A neutral S vacancy defect (site 1 of 7) in triclinic Pb₃Bi₂S₆ (space group P1̄) (44-site supercell, all Δμ = 0 relative to the elemental phases) was studied in PET-OMAD-S (machine-learned potential), where its formation energy E_f equals 1.96 eV.